## Al2TaNbO8 in Cm
WC results
remark: doubtful: it includes the strain energy of another functional's geometry
energy of mixing from AlTaO4 and AlNbO4 in the Cmc21 structure: 1.874 meV/atom